First-principles data

Task: estimate the r2SCAN result for the 193Ir Mössbauer spectrum of Rh6IrPt (space group P4/mmm).
Answer: quadrupole splitting (QS) at the Ir site -0.35 mm/s, iridium electric field gradient (V<sub>zz</sub>) -2.30 ×10²¹ V/m² and EFG asymmetry (Ir) 0.00

Task: estimate the r2SCAN result for the 197Au Mössbauer effect in L10 AgAu (space group No. 123).
Answer: quadrupole splitting (QS) at the Au site 0.62 mm/s, gold electric field gradient (V<sub>zz</sub>) 5.87 ×10²¹ V/m² and EFG asymmetry (Au) 0.00

Q: What does r2SCAN give for the 197Au Mössbauer effect in HfPtAu<sub>2</sub> intermetallic (space group No. 59)?
A: The quadrupole splitting (QS) at the Au site is -0.58 mm/s, the gold electric field gradient (V<sub>zz</sub>) is -5.37 ×10²¹ V/m² and the EFG asymmetry (Au) is 0.27.

Task: estimate the r2SCAN result for the 193Ir Mössbauer effect in MnIrPtGa intermetallic (space group No. 119).
Answer: quadrupole splitting (QS) at the Ir site 2.31 mm/s, iridium electric field gradient (V<sub>zz</sub>) 15.0 ×10²¹ V/m² and EFG asymmetry (Ir) 0.00

Task: estimate the r2SCAN result for the 193Ir Mössbauer effect in Mn<sub>2</sub>Rh<sub>3</sub>Ir<sub>2</sub> intermetallic (space group No. 12).
Answer: quadrupole splitting (QS) at the Ir site 0.21 mm/s, iridium electric field gradient (V<sub>zz</sub>) 1.30 ×10²¹ V/m² and EFG asymmetry (Ir) 0.50

Q: What does r2SCAN give for the 197Au Mössbauer effect in Sr<sub>7</sub>Ag<sub>2</sub>Au<sub>2</sub> intermetallic (space group No. 44)?
A: The quadrupole splitting (QS) at the Au site is 1.07 mm/s, the gold electric field gradient (V<sub>zz</sub>) is 9.71 ×10²¹ V/m² and the EFG asymmetry (Au) is 0.52.

Task: estimate the r2SCAN result for the 197Au Mössbauer effect in Y<sub>2</sub>RuAu intermetallic (space group No. 123).
Answer: quadrupole splitting (QS) at the Au site 0.69 mm/s, gold electric field gradient (V<sub>zz</sub>) 6.46 ×10²¹ V/m² and EFG asymmetry (Au) 0.00

Task: estimate the r2SCAN result for the 193Ir Mössbauer spectrum of Y3NiIr (space group C2/m).
Answer: quadrupole splitting (QS) at the Ir site 2.95 mm/s, iridium electric field gradient (V<sub>zz</sub>) 18.4 ×10²¹ V/m² and EFG asymmetry (Ir) 0.48

Q: What does r2SCAN give for the 197Au Mössbauer effect in Sr<sub>2</sub>Mg<sub>3</sub>Au<sub>2</sub> intermetallic (space group No. 12)?
A: The quadrupole splitting (QS) at the Au site is 1.71 mm/s, the gold electric field gradient (V<sub>zz</sub>) is 15.5 ×10²¹ V/m² and the EFG asymmetry (Au) is 0.49.

Q: What does r2SCAN give for the 193Ir Mössbauer effect in La<sub>3</sub>Mg<sub>3</sub>IrAu<sub>2</sub> intermetallic (space group No. 189)?
A: The quadrupole splitting (QS) at the Ir site is -1.68 mm/s, the iridium electric field gradient (V<sub>zz</sub>) is -10.9 ×10²¹ V/m² and the EFG asymmetry (Ir) is 0.00.

Task: estimate the r2SCAN result for the 193Ir Mössbauer effect in BaIr<sub>2</sub>Zn<sub>5</sub> intermetallic (space group No. 71).
Answer: quadrupole splitting (QS) at the Ir site -0.67 mm/s, iridium electric field gradient (V<sub>zz</sub>) -3.98 ×10²¹ V/m² and EFG asymmetry (Ir) 0.76

Task: estimate the r2SCAN result for the 193Ir Mössbauer effect in strontium iridium indium silicide (Sr<sub>2</sub>Ir<sub>2</sub>InSi) (space group No. 99).
Answer: quadrupole splitting (QS) at the Ir site 1.84 mm/s, iridium electric field gradient (V<sub>zz</sub>) 10.6 ×10²¹ V/m² and EFG asymmetry (Ir) 0.89

Task: estimate the r2SCAN result for the 197Au Mössbauer resonance in hexagonal Hf₄AuInN₂ (space group P-6m2).
Answer: quadrupole splitting (QS) at the Au site -5.74 mm/s, gold electric field gradient (V<sub>zz</sub>) -54.1 ×10²¹ V/m² and EFG asymmetry (Au) 0.00

Task: estimate the r2SCAN result for the 193Ir Mössbauer effect in TiTaRhIr intermetallic (space group No. 119).
Answer: quadrupole splitting (QS) at the Ir site -0.31 mm/s, iridium electric field gradient (V<sub>zz</sub>) -1.98 ×10²¹ V/m² and EFG asymmetry (Ir) 0.00

Task: estimate the r2SCAN result for the 193Ir Mössbauer effect in Sc<sub>2</sub>IrZn intermetallic (space group No. 123).
Answer: quadrupole splitting (QS) at the Ir site -1.07 mm/s, iridium electric field gradient (V<sub>zz</sub>) -6.92 ×10²¹ V/m² and EFG asymmetry (Ir) 0.00

Task: estimate the r2SCAN result for the 193Ir Mössbauer effect in La<sub>6</sub>Ni<sub>2</sub>Ir intermetallic (space group No. 14).
Answer: quadrupole splitting (QS) at the Ir site 1.80 mm/s, iridium electric field gradient (V<sub>zz</sub>) 11.2 ×10²¹ V/m² and EFG asymmetry (Ir) 0.49